With optB88-vdW//rev-vdW-DF2, we obtain for the reaction Nb(CO)3* → Nb(CO)2* + CO* on Si-terminated NbSi2(10-12) (remark: this method puts whole depositions too far uphill) an energy of reaction with all species adsorbed separately of 0.02 eV. Calculations on polar orthorhombic (Pca21) ZrO2 with Al on 3.12% of the cation sites, Ga on 3.12% of the cation sites and compensating vacancies on 1.56% of the O sites (stress-free, one quasi-random Zr30AlGaO63 cell, single domain, axis 1 the long one and 3 along the polarization as counted from fluorite) with GGA-PBEsol (remark: not checked against measurements) yield a piezoelectric stress coefficient e31 of -1.57 C/m2, a piezoelectric stress coefficient e32 of -2.05 C/m2, a piezoelectric stress coefficient e15 of -0.34 C/m2 and a piezoelectric stress coefficient e24 of 1.10 C/m2. Calculations on one impact of a neutral 5 eV H atom on MoS2 monolayer (incident along the normal, aimed at a point 0.1 Å from the highest Mo atom, on a line that passes 1.77 Å from S at the top and 1.80 Å from S at the top, slab at 0 K, at the moment of the greatest force on the projectile) with RPBE on r2SCAN geometries (remark: not checked against measurements; one trajectory, not a mean) yield a potential energy with respect to the substrate at rest and the projectile at infinite separation of 5.14 eV. With LDA, we obtain for the P21/c monoclinic phase of ZrO2 with Ce dopants occupying 12.5% of cation sites (coherent with the (111) plane of the polar phase at +2% biaxial strain, in its own most stable orientation, one SQS supercell (Zr28Ce4O64)) (remark: not checked against measurements) a ⟨ε^S⟩, static relative permittivity of 23.0, a static ε^S33 in the film frame, long axis at ~55° and twofold axis at ~55° to the film normal, normal within the obtuse monoclinic angle of 23.6, a mean optical dielectric constant of 5.78, a lowest principal static dielectric constant at constant strain of 20.5, an intermediate principal value of the clamped static dielectric tensor of 23.4 and a maximum principal value of the clamped static dielectric tensor (constant strain) of 25.0. With LAK on r2SCAN geometries, we obtain for a Ga atom (bonded to 4 O and 1 H; to 4 O without the defect; 1.76 Å from the defect) at interstitial H (charge -1; as H on metal; nearest metals Ga at 1.7 Å, Ga at 1.8 Å, In at 2.7 Å, Zn at 3.0 Å and Ga at 3.3 Å) in amorphous In-Ga-Zn-O (In:Ga:Zn = 2:1:2) (remark: such values missed their lab check; a learned potential made the glass; usually not the lowest form at this charge; the sign means little, as η is near 1) a ⁷¹Ga NMR quadrupolar coupling parameter C_Q of -13.1 MHz. Calculations on a complex of gallium replacing silicon and carbon replacing oxygen in alpha-quartz silicon(IV) oxide (charge 0, spin 1/2, about C1 symmetry, nucleus: Si with 4 O at 1.61 to 1.64 Å, 2.91 Å from the atom with the most spin) with HSE (remark: the isotropic part lacks core polarization) yield an eigenvalue of A(²⁹Si) closest to zero of -13.2 MHz, a ²⁹Si A-tensor principal component of second-largest magnitude of -13.4 MHz and a ²⁹Si HF tensor principal value Aii (largest in magnitude) of -20.3 MHz. Calculations on mode I cleavage on (111) in Rh (elemental rhodium) in Fm-3m, No. 225 (cleaved between atomic layers spaced 2.19 Å apart) with r²SCAN (remark: not checked against measurements) yield an ideal work of separation to form two surfaces relaxed with (1×1) periodicity of 4.54 J/m², a sum of the unrelaxed surface energies of the two cleavage faces (γ1 + γ2) of 4.59 J/m², a maximum traction under rigid separation of 34.6 GPa, a separation δ at maximum traction of 0.45 angstrom and a rigid W_sep per broken bond of 0.60 eV. With PBEsol on HSE06 geometries, we obtain for a complex of boron replacing carbon and boron replacing carbon in 4H-carborundum in P63mc, No. 186 (4H polytype, charge -1, spin 1/2, on the quasi-cubic site of C and the quasi-cubic site of C, about Cs symmetry, nucleus: Si with 4 C at 1.88 to 1.89 Å, 4.78 Å from the atom with the most spin, mean of 2 alike) (remark: the isotropic part lacks core polarization) an isotropic hyperfine interaction with the ²⁹Si nucleus of -5.75 MHz and a silicon-29 dipolar hyperfine coupling constant (A∥ − A_iso)/2 of -1.56 MHz.